Simulation summary

LAK on r2SCAN geometries predicts that an O atom (bonded to 1 In, 2 Ga and 1 Zn; 3.50 Å from the defect) at an O vacancy holding one H (charge +1; as H on metal; the missing O was bonded to 2 In and 1 Zn; nearest metals In at 2.0 Å, In at 2.1 Å, Zn at 2.2 Å, Zn at 3.1 Å and Ga at 3.2 Å) in amorphous InGaZnO4 of low density (5.24 g/cm³) (remark: such values missed their lab check; a learned potential made the glass) has a quadrupole coupling C_Q of ¹⁷O of 4.23 MHz.